r2SCAN meta-GGA predicts that V2RuAg (P4/nmm, No. 129) has a density of 9.05 g/cm³, an energy above competing phases of 20 meV/atom, a cohesive energy of 4.89 eV/atom and a states at Fermi level of 0.58 per eV per atom.
r2SCAN meta-GGA gives Mg2SbN3 (Cmme, No. 67) (non-spin-polarized) a density of 4.44 g/cm³ and a cohesive energy of 3.81 eV/atom.
r²SCAN+rVV10 gives LiSbS2 (P-3m1, No. 164) a density of 3.92 g/cm³, an energy above competing phases of 84 meV/atom and a cohesive energy of 3.34 eV/atom.
r2SCAN meta-GGA predicts that Y4MnFe3O12 (Pc, No. 7) has a density of 5.70 g/cm³, an energy above competing phases of 5 meV/atom and a cohesive energy of 6.25 eV/atom.
r2SCAN meta-GGA gives Cd3IrO6 (R3, No. 146) a density of 8.16 g/cm³ and a cohesive energy of 3.78 eV/atom.
r2SCAN meta-GGA gives Ga27As25N2 (P1, No. 1) a density of 5.37 g/cm³, an energy above competing phases of 58 meV/atom and a cohesive energy of 3.34 eV/atom.
r2SCAN meta-GGA predicts that Ti6Fe7Zn5 (R-3m) has a density of 6.68 g/cm³, an energy above competing phases of 21 meV/atom, a cohesive energy of 4.01 eV/atom and a states at Fermi level of 0.45 per eV per atom.
r2SCAN meta-GGA gives CoNiIn3 (C222) a density of 8.55 g/cm³, an energy above competing phases of 51 meV/atom, a cohesive energy of 3.39 eV/atom and a states at Fermi level of 0.42 per eV per atom.
r2SCAN meta-GGA gives Cu2NbO4F (C2, No. 5) a density of 5.00 g/cm³, an energy above competing phases of 39 meV/atom and a cohesive energy of 5.20 eV/atom.
r²SCAN+rVV10 predicts that Ca2SBr2 (P-3m1, No. 164) has a density of 3.21 g/cm³, an energy above competing phases of 9 meV/atom and a cohesive energy of 4.46 eV/atom.
r²SCAN+rVV10 predicts that ZnTi2GeS6 (Pnma, No. 62) has a density of 3.58 g/cm³, an energy above competing phases of 36 meV/atom, a cohesive energy of 4.53 eV/atom and a states at Fermi level of 0.06 per eV per atom.
r²SCAN+rVV10 predicts that Al2Te2S (P21/c, No. 14) has a density of 3.74 g/cm³, an energy above competing phases of 48 meV/atom and a cohesive energy of 3.84 eV/atom.